monoclinic Ge2Sb2Se5 (Cm); DFT-r2SCAN; average distance between Sb and its 6 nearest neighbours: 2.890 Å
La8N2P4BiSb (Amm2); DFT-PBEsol; average distance between Sb and its 6 nearest neighbours: 3.394 Å
Ca8BiSbTe4Br2 (C222); DFT-r2SCAN; average distance between Sb and its 6 nearest neighbours: 3.106 Å
YLuSb2O8 (C2); DFT-HSE06; average distance between Sb and its 6 nearest neighbours: 2.013 Å
monoclinic In6Bi2SbSe3 (C2/m); DFT-PBEsol; average distance between Sb and its 6 nearest neighbours: 2.956 Å; average distance between Bi and its 6 nearest neighbours: 3.010 Å
orthorhombic Sc10Bi5Sb3Te2 (Amm2); DFT-r2SCAN; average distance between Sb and its 6 nearest neighbours: 2.961 Å